At the r²SCAN with HSE06 band edges level, the Ga2AsP(001)/V2Ga5 interface (remark: this method failed its lab check) shows an electron barrier height of 1.01 eV and a hole barrier height of 0.80 eV.
At the r²SCAN with HSE06 band edges level, the AlAs(001)/YSn3 interface (remark: this method failed its lab check) shows an electron barrier height of 0.66 eV and a hole barrier height of 1.34 eV.
At the r²SCAN with hybrid band edges level, amorphous Al0.7Zr0.3O1N0.43 on GaN (remark: a learned potential made the glass; this method failed a lab check: barrier for electrons) shows a CBO (Al0.7Zr0.3O1N0.43 − GaN) of 1.495 eV.
At the r²SCAN with hybrid band edges level, the interface between Hf0.8P0.2O2.1 and GaN (remark: a learned potential made the glass; this method failed a lab check: barrier for electrons) shows a CBO (Hf0.8P0.2O2.1 − GaN) of 2.535 eV.
At the r²SCAN with HSE06 band edges level, the CdTe(001)/TiGe2 interface (remark: this method failed a lab check: a barrier's change between two contacts on one III–V crystal; this method failed a lab check: a barrier's change between two nitrides or other such compounds on Si or Ge) shows an electron barrier height of 0.32 eV and a hole barrier height of 0.92 eV.
According to r²SCAN+rVV10 with HSE06 band edges, the Sn(100)/BiOCl(001) interface has an electron barrier height of 0.04 eV.
According to r²SCAN with HSE06 band edges, the Ga2AsP(001)/RhSn2 interface (remark: this method failed its lab check) has an electron barrier height of 1.23 eV and a hole barrier height of 0.57 eV.
At the r²SCAN+rVV10 with HSE06 band edges level, P4/mcc TaTe4(100) on P21/m V2O5(001) (remark: this method failed a lab check: a barrier's change between two metals on one substrate) shows an electron barrier height of 0.38 eV and a hole barrier height of 2.45 eV.
According to r²SCAN+rVV10 with HSE06 band edges, Cmcm TiSi2(021)/F-43m BN(110) (remark: this method failed a lab check: a barrier's change between two metals on one substrate) has an electron barrier height of 2.86 eV and a hole barrier height of 2.93 eV.
At the r²SCAN+rVV10 with HSE06 band edges level, P6_3/mmc Ti3Al(10-10)/R3c LiTaO3(11-20) (remark: this method failed a lab check: a barrier's change between two metals on one substrate) shows an electron barrier height of 0.69 eV and a hole barrier height of 4.55 eV.
At the r²SCAN+rVV10 with HSE06 band edges level, P-3m1 Ag2F(01-11)/R-3m SmSI(0001) (remark: this method failed a lab check: a barrier's change between two metals on one substrate; 4f levels left out) shows an electron barrier height of 0.63 eV and a hole barrier height of 2.55 eV.
At the r²SCAN+rVV10 with HSE06 band edges level, the Os(0001)/AlN(11−20) interface shows an electron barrier height of 3.00 eV.
According to r²SCAN+rVV10 with HSE06 band edges, monolayer WSSe (Se side down) on Ru(0001) (remark: this method failed a lab check: a barrier's change between two contacts, against spectra) has an electron barrier height of 0.986 eV and a hole barrier height of 0.944 eV.
According to r²SCAN+rVV10 with HSE06 band edges, Sc(10-10)/1L-TiS3 (remark: the sheet didn't stay whole; this method failed a lab check: a barrier's change between two contacts, against spectra) has an electron barrier height of 0.061 eV and a hole barrier height of 1.054 eV.
At the r²SCAN with HSE06 band edges level, the N-terminated diamond(110)/CoSi2 interface (remark: this method failed its lab check) shows an electron barrier height of 2.68 eV and a hole barrier height of 2.62 eV.
According to r²SCAN+rVV10 with HSE06 band edges, Pb(111)/1L-WS2 (remark: this method failed a lab check: a barrier's change between two contacts, against spectra) has an electron barrier height of 0.415 eV and a hole barrier height of 1.651 eV.
At the r²SCAN with HSE06 band edges level, the 3C-SiC(001)/Sc3CoC4 interface (remark: this method failed its lab check) shows an electron barrier height of 0.39 eV and a hole barrier height of 1.83 eV.
At the r²SCAN with HSE06 band edges level, the GaN(0001)/ScPd3 interface (remark: this method failed its lab check) shows an electron barrier height of 1.76 eV and a hole barrier height of 1.40 eV.
At the r²SCAN+rVV10 with HSE06 band edges level, Pnma PdSi(011) on I41/a BaMoO4(101) (remark: this method failed a lab check: a barrier's change between two metals on one substrate) shows an electron barrier height of 0.60 eV and a hole barrier height of 4.93 eV.
At the r²SCAN with hybrid band edges level, the interface between Ge0.8Al0.2O1.9 and GaN (remark: a learned potential made the glass; this method failed a lab check: barrier for electrons) shows a CBO (Ge0.8Al0.2O1.9 − GaN) of 1.319 eV.
At the r²SCAN with hybrid band edges level, amorphous Nb0.9Y0.1O2.4 on InAs (remark: a learned potential made the glass; this method failed its lab check) shows a CBO (Nb0.9Y0.1O2.4 − InAs) of 2.143 eV and a VBO (InAs − Nb0.9Y0.1O2.4) of 3.132 eV.
According to r²SCAN with HSE06 band edges, the SiGe(110)/MoB interface (remark: this method failed its lab check) has an electron barrier height of 0.48 eV and a hole barrier height of 0.55 eV.
According to r²SCAN+rVV10 with HSE06 band edges, Al(111) on KCl(110) (rock salt structure) has an electron barrier height of 2.32 eV.
According to r²SCAN+rVV10 with HSE06 band edges, P2_12_12 Pd7Se4(100)/I-42m Ag2ZnSnS4(103) (remark: this method failed a lab check: a barrier's change between two metals on one substrate) has an electron barrier height of 0.49 eV and a hole barrier height of 0.84 eV.